DFT results

MACE-MPA-0+D3(BJ) (machine-learned potential) gives Cd8Se3Te5 in Pm ([010] axis strained uniaxially by -1.2%) a strain-induced change in total energy of 0.504 meV per atom and a uniaxial tensile stress (negative in compression) of -0.411 GPa.

PET-MAD-S 1.6 (machine-learned potential) predicts that Ti2Nb3N5 (titanium niobium nitride) in C2/m (+2% strain along [100], no Poisson relaxation) has a strain-induced change in total energy of 4.942 meV per atom and a uniaxial tensile stress (negative in compression) of 7.546 GPa.

PET-MAD-S 1.6 (machine-learned potential) gives Ga2AlSbAs2 in Cm ((001) biaxial strain, ε = +1%) a strain-induced change in total energy of 1.567 meV per atom and a half-trace of the in-plane stress tensor (compression negative) of 1.044 GPa.

PET-OMat-S (machine-learned potential) gives In8As5Sb3 in Pm ((100) biaxial strain, ε = +1.5%) a strain-induced change in total energy of 3.743 meV per atom and a half-trace of the in-plane stress tensor (compression negative) of 1.241 GPa.

DFT (PBE) gives TlGaSeTe in C2 (+1.12% shear strain between [100] and [010]) a strain-induced change in total energy of 0.093 meV per atom and a shear stress τ of 0.087 GPa.

vdW-DF2 gives O3-sodium cobalt oxide in R-3m ([1-100] axis strained uniaxially by +2.4%) a strain-induced change in total energy of 4.543 meV per atom and a uniaxial tensile stress (negative in compression) of 5.857 GPa.

DFT (PBE) gives Ba2Bi2O5 in P21/c (-2.4% biaxial strain in the (001) plane) a strain-induced change in total energy of 7.737 meV per atom and a half-trace of the in-plane stress tensor (compression negative) of -2.477 GPa.

PET-MAD-S 1.6 (machine-learned potential) gives KNaH2Te2 in Pm ([010] axis strained uniaxially by +3.6%) a strain-induced change in total energy of 1.224 meV per atom and a uniaxial tensile stress (negative in compression) of 0.394 GPa.

DFT (PBE) predicts that BaSrF4 (barium strontium fluoride) in Pmn2_1 (+3.6% shear deformation between [010] and [100]) has a strain-induced change in total energy of 1.773 meV per atom and a shear stress τ of 0.921 GPa.

DFT-LDA predicts that CuIn2GeO6 in P-6m2 ((11-20) biaxial strain, ε = -3%) (remark: doubtful) has a strain-induced change in total energy of 6.209 meV per atom.

DFT (PBEsol) predicts that PtHgIn intermetallic in P3m1 ((0001) biaxial strain, ε = -3.6%) (remark: doubtful) has a strain-induced change in total energy of 20.48 meV per atom.

r2SCAN meta-GGA predicts that rutile (titania) ((100) biaxial strain, ε = -3%) has a strain-induced change in total energy of 19.89 meV per atom and a half-trace of the in-plane stress tensor (compression negative) of -10.26 GPa.

PBE+D3 gives LiHS in Ama2 (+2.25% shear strain between [001] and [010]) a strain-induced change in total energy of 0.664 meV per atom and a shear stress τ of 0.596 GPa.

DFT (PBEsol) predicts that Cd4Hg4Te7Se in P3m1 (+2.4% biaxial strain in the (10-10) plane, other dimensions held) has a strain-induced change in total energy of 10.22 meV per atom and a half-trace of the in-plane stress tensor (compression negative) of 2.031 GPa.

CHGNet 0.3.0 (machine-learned potential) predicts that Nb7Ni6 intermetallic in R-3m ((0001) biaxial strain, ε = +2%) has a strain-induced change in total energy of 5.469 meV per atom and a half-trace of the in-plane stress tensor (compression negative) of 3.298 GPa.

rev-vdW-DF2 predicts that Ge2SSe in Pmc2_1 ((001) biaxial strain, ε = -1.5%) has a strain-induced change in total energy of 3.521 meV per atom and a half-trace of the in-plane stress tensor (compression negative) of -1.672 GPa.